First-principles data

With LAK on r2SCAN geometries, we obtain for an O atom (bonded to 1 In and 2 Ga; 2.90 Å from the defect) at interstitial H (charge +1; as a hydroxyl; nearest metals Ga at 2.3 Å, Ga at 2.4 Å, In at 2.5 Å, Ga at 3.0 Å and In at 3.0 Å) in amorphous In-Ga oxide (In:Ga = 1:2) (remark: such values missed their lab check; a learned potential made the glass; the sign means little, as η is near 1) a quadrupole coupling C_Q of ¹⁷O of -2.26 MHz. Calculations on a Zr_Al-Si_Al pair in α-Al2O3 (space group R-3c, no. 167) (charge +1, spin 1/2, about C1 symmetry, nucleus: O with 4 Al at 1.89 to 1.99 Å, 3.05 Å from the atom with the most spin) with HSE (remark: this charge is never the stable one) yield a principal ¹⁷O hyperfine value (smallest in size) of -8.87 MHz, a principal ¹⁷O hyperfine value (middle in size) of -8.99 MHz, a principal ¹⁷O hyperfine value (largest in size) of -12.5 MHz and a core-polarization part of the isotropic ¹⁷O hyperfine coupling of 0.52 MHz. With r2SCAN+rVV10, we obtain for a shorted capacitor of polar (Pca21) ZrO2 (111) between Ru(0001) electrodes (6 cation planes thick, hcp Ru strained to fit the film, abrupt single-domain model, polarization counted from cubic fluorite, with 1/2 O removed and 1/2 F added for each outermost cation at its top interface, polarized away from the top interface) (remark: not checked against measurements) an out-of-plane electric field in the film (negative if it opposes the polarization) of 3.1 MV/cm. Calculations on a Ga atom (bonded to 4 O; 3.67 Å from the defect) at interstitial H (charge -1; as a hydroxyl; nearest metals Ga at 2.4 Å, Ga at 2.5 Å, Ga at 2.5 Å, Ga at 2.7 Å and Ga at 2.9 Å) in amorphous Ga-Zn oxide (Ga:Zn = 5:1) with r²SCAN (remark: such values missed their lab check; a learned potential made the glass; metals trap two of the electrons; includes a lasting rearrangement of the glass) yield a quadrupole coupling C_Q of ⁷¹Ga of 12.6 MHz and a field-gradient asymmetry η of 0.74. Calculations on a Cl atom (in Cl3Hf; bonded to Hf, and to In of the surface; one of 2 alike) of reacted HfCl4 (split into Cl3Hf (on In and O) and Cl (on In)) on pristine bixbyite-type In2O3(111) (coverage 0.56 × 10¹⁴ cm⁻²) with r2SCAN ΔSCF on r2SCAN+rVV10 geometries (remark: not checked against measurements; other products may be lower) yield a core-level Cl 2p3/2 binding-energy shift (relative to Cl bonded to Hf in gaseous HfCl4) of -2.31 eV, an initial-state part of the Cl 2p3/2 shift (relative to Cl bonded to Hf in gaseous HfCl4) of -1.02 eV and a final-state (screening) part of the Cl 2p3/2 shift (relative to Cl bonded to Hf in gaseous HfCl4) of -1.29 eV. With DD-PBE0 on HSE06 geometries, we obtain for the Cr_Hf defect in HfZrO4 (space group Pc, no. 7) (polar orthorhombic phase, Hf and Zr in alternate (001) planes, charge +1, spin 1/2, about C1 symmetry, nucleus: O with 2 Zr at 2.12 to 2.39 Å, 1 Cr at 2.13 Å and 1 Hf at 2.26 Å, 2.13 Å from the atom with the most spin) (remark: may be spin-contaminated) an isotropic ¹⁷O hyperfine coupling a of 2.08 MHz, an axial ¹⁷O hyperfine coupling b (A∥ = a + 2b) of 2.53 MHz, a quadrupole coupling eQVzz/h of ¹⁷O of -2.41 MHz and a net spin on the atom (in its Voronoi cell) of 0.000 electrons. Calculations on one NH3 molecule in amorphous TiSi2O6 (at one cell's bottleneck, in a ring of 5 Ti, 7 Si and 12 O atoms, centred 1.95 Å from the nearest atom of the undisturbed glass, closest contact H to O 2.20 Å, at the transition state) with r2SCAN+rVV10 (remark: a learned potential made the glass; a lower path may be missing) yield a Bader charge of the molecule of 0.06 e, a longest bond length in the molecule of 1.021 Å, a largest displacement of an atom of the glass of 0.79 Å and a strain energy of the glass of 0.80 eV. Calculations on the C_Al defect in GaAl7N8 (space group Cm, no. 8) (atomically ordered alloy, substitution at the 4b Wyckoff site, 4 neighbouring N atoms, average site–N distance 1.89 Å) with HSE (remark: a charge may not be stable; a further charge may be stable; this method missed its lab check) yield a lowest stable charge of -3 e. Calculations on an In atom (bonded to 6 O; 2.79 Å from the defect) at interstitial H (charge +1; as a hydroxyl; nearest metals Zn at 2.2 Å, Zn at 2.5 Å, In at 2.6 Å, In at 2.6 Å and In at 2.8 Å) in amorphous In-Zn-O with In:Zn = 1:2 with r²SCAN (remark: not checked against measurements; a learned potential made the glass; without the cell's charged background, about 0.2 eV higher per unit of positive charge; with the core hole its sign may differ) yield an initial-state In 1s binding-energy shift (relative to its element's mean in the defect-free film) of 0.15 eV and an initial-state In 1s binding-energy shift (relative to the same atom without the defect) of 0.34 eV. With HSE, we obtain for an O_i-Si_La pair in hexagonal La2O3 (space group P-3m1, no. 164) (charge +2, spin 1/2, about Cs symmetry, nucleus: Si with 4 O at 1.65 to 1.68 Å, part of the defect, 2.96 Å from the atom with the most spin) (remark: the isotropic part lacks core polarization) a principal ²⁹Si hyperfine value (smallest in size) of 0.50 MHz, a principal ²⁹Si hyperfine value (middle in size) of 1.73 MHz and a principal ²⁹Si hyperfine value (largest in size) of 1.76 MHz. Calculations on an O atom (bonded to 4 In; to 3 In without the defect; 2.74 Å from the defect) at an O vacancy holding two H (charge 0; as two H on metals; the missing O was bonded to 1 In and 2 Zn; nearest metals Zn at 1.9 Å, In at 2.1 Å, Zn at 2.1 Å, Zn at 2.8 Å and Zn at 3.0 Å) in amorphous indium gallium zinc oxide with an atomic ratio of In:Ga:Zn = 5:1:6 with r²SCAN (remark: such values missed their lab check; a learned potential made the glass; includes a lasting rearrangement of the glass) yield a quadrupole coupling C_Q of ¹⁷O of 3.22 MHz and a field-gradient asymmetry η of 0.13. With r2SCAN+rVV10//rev-vdW-DF2, we obtain for bond scission in adsorbed COH yielding CO* + H* on the Si/Ti-terminated (131) plane of the C54 polymorph of TiSi2 (Miller indices for a < b < c) (remark: not checked against measurements) a reaction energy (each species adsorbed separately) of -0.81 eV. With HSE06 ΔSCF on r2SCAN+rVV10 geometries, we obtain for a C atom (in C5CrO5; bonded to O and Cr; C-O 1.14 Å, C-Cr 1.93 Å; one of 4 alike) of the adsorbed product of the step Cr(CO)6 → Cr(CO)5* + CO on monoclinic HfO2(-111) hydroxylated to 2.3 bridged and 2.3 terminal OH groups/nm² (coverage 0.76 × 10¹⁴ cm⁻²) (remark: its lab check passed, but had no case like this; the product may have lower forms; less sure, as electrons probably drifted into a level that the hole pulls down) a core-level C 1s binding energy (from the vacuum level of the adsorbate-free surface, calibrated to one measured line) of 292.82 eV. With ωB97M-V/SMD//B3LYP-D4, we obtain for the breaking of the Si-O bond in a cluster model of SiO2, Si(OH)2F-OSi(OH)3, on reaction with F⁻ in the aqueous phase (4 added explicit waters, c(etchant) = 1 mol/L, along the associative path) (remark: this method missed its lab check) an electronic energy of the reactant complex relative to the separated reactants of -94.2 kJ/mol, an electronic energy of the first transition state relative to the separated reactants (Si-F forms) of -75.3 kJ/mol, an electronic energy of the intermediate relative to the separated reactants (adduct) of -101.4 kJ/mol, an electronic energy of the second transition state relative to the separated reactants (Si-O breaks) of -34.5 kJ/mol and an electronic energy of the product complex relative to the separated reactants of -92.4 kJ/mol. With RPBE//rev-vdW-DF2, we obtain for the reaction SiH3CH3* → CH3* + SiH3* on Co/Si-terminated CoSi(100) precovered with 3.2 Me-amd per nm² (1.56 nm² cell, Me-amd: N,N'-dimethylacetamidinate) (remark: the layer has a lower arrangement that the search missed; the clean surface was searched harder than the layer; the clean surface's cell may differ in width; the clean surface's value is doubtful) an energy of the transition state less that on the clean surface, both relative to the gas of 1.90 eV. Calculations on a H_i-Al_Mg pair in MgO (charge 0, Cs symmetry, local vibrational mode: the highest of 4) with r²SCAN yield a harmonic wavenumber of 1854 cm-1, a harmonic wavenumber (78-site cell, one k-point) of 1848 cm-1 and a harmonic wavenumber (D in place of the defect's H) of 1329 cm-1.